DFT (PBEsol) predicts that the (010) surface of MgZnO2 (Pmmn) (8.5 Å film) has a surface energy of 0.9 J/m².
DFT (PBE) predicts that the (001) surface of AuInSn (C2/m) (11.6 Å film) has a DOS within ~0.2 eV of EF of 0.420 states/eV per atom.
r2SCAN meta-GGA gives neutral Ga on the Al site (site 2 of 4) in GaAl2P2As (P1) (24-atom simulation cell) (remark: doubtful) a calculated widest gap in the density of states around EF of 1.869 eV.
DFT (PBE) predicts that the (110) surface of Pb6S5Se (P2/m) (7.4 Å film) has an electron affinity χ of 4.1 eV.
PET-MAD-S 1.6 (machine-learned potential) predicts that a (11-20)-oriented ordered W0.5Mo0.5B2 surface (R3m) (film 4.5 angstroms in thickness) has a surface energy of 3.0 J/m².
r2SCAN+rVV10 predicts that substitutional As on the Si site (next to 2 Mo, 5 Si and 3 W) in W2MoSi6 (C2/m) (1/30 substitution) has a DOS within ~0.4 eV of EF of 0.113 states/eV per atom.
rigid-ion Morse (force field) predicts that SnGeSi4O12 (C2) has a polycrystalline shear modulus in the Voigt-Reuss-Hill approximation of 21.95 GPa, a Young's modulus (Voigt–Reuss–Hill average) of 51.57 GPa, a maximum zone-centre vibrational frequency of the computational cell of 1063 cm⁻¹, a Poisson's ratio νH in the Hill approximation of 0.174, a vL (polycrystal) of 4.150 km/s and a transverse sound velocity vt of the polycrystalline aggregate of 2.606 km/s.
PBE+D3(BJ) gives the (11-20) surface of CuPt-ordered Ga2AsSb (R3m) (8.3 Å film) an electron affinity χ of 3.9 eV.
rev-vdW-DF2 gives substitutional Pb on the Sb site in rhombohedral SbI3 (R-3) (1/8 substitution) an energy of substitution of 0.0 eV.
RPBE gives a (11-20) film of TaN (about 9 Å thick) a work function Φ of 4.3 eV.
DFT (PBEsol) gives a (100)-oriented TiGeSi surface (Fdd2) (film 6.2 angstroms in thickness) a DOS within ~0.2 eV of EF of 0.777 states/eV per atom.
DFT (PBEsol) predicts that a neutral B self-interstitial in CrB-type TaB (28-atom simulation cell) has a DOS within ~0.4 eV of EF of 0.231 states/eV per atom.
r2SCAN meta-GGA predicts that substitutional B on the Si site (site 1 of 3) in Si3C (Imm2) (with 8.33% boron) has a unit cell dimension a of 3.260 Å, a lattice parameter b of 11.45 Å, a lattice parameter c of 6.006 Å, a ⟨dNN⟩ at the dopant site of 1.703 Å and a relative variation of the volume per atom of -5.782 %.
DFT (PBE) predicts that a neutral Ti vacancy (3-fold site) in Ti3Ta3Al2C4 (P-3m1) (48-atom cell) has a DOS within ~0.4 eV of EF of 0.355 states/eV per atom.
PBE+D3(BJ) predicts that a neutral S interstitial in Mo2S3Se (P3m1) (24-atom cell) has a largest displacement of a host atom of 0.997 Å.
rev-vdW-DF2 gives PtTe (R-3m) (biaxially strained by +1% in the (0001) plane) a unit cell dimension a of 4.026 Å and a lattice parameter c of 19.95 Å. In experiments on unstrained PtTe (ZrCl type, R-3m), a = 3.963, c = 19.983 Å (monoclinic structure described in idealised rhombohedral symmetry, hexagonal axes).
DFT (PBE) predicts that KLiZnS2 (I-4m2) has a calculated minimum direct band gap of 2.642 eV.
DFT (PBE) predicts that Ba2ZrTiO6 (P4mm) has a formation energy of -3.2 eV per atom.
DFT (PBE) predicts that a (0001)-oriented Sc2O3 surface (P-3m1) (film 11.1 angstroms in thickness) has an electron affinity χ of 3.0 eV.
DFT (PBE) gives ZrNbB4 (Immm) a V/N of 10 Å³/atom.
rev-vdW-DF2 gives a two-dimensional (2D) nanosheet of FeOCl (Pmmn) (1 ML) (remark: not the ground state) a DOS within ~0.2 eV of EF of 1.026 states/eV per atom, a spin polarization around the Fermi energy of -46.38 % and a maximum site-projected spin moment of 3.361 μ_B.
r2SCAN meta-GGA predicts that FeCoB2 (I-4m2) has a magnetic moment of 0.5 Bohr magnetons per atom.
DFT (PBEsol) gives a (11-20)-oriented TiCrSb2 surface (P-3m1) (film 6.1 angstroms in thickness) an avg. NN distance rNN of 2.682 Å, a film thickness t from the outermost nuclear positions of 4.040 Å and a minimum interatomic distance of 2.656 Å.
DFT (PBEsol) predicts that PtSb2 (P-3m1) has a DOS within ~0.2 eV of EF of 0.554 states/eV per atom and a Fermi-surface average of vF of 9.197 10⁵ m/s.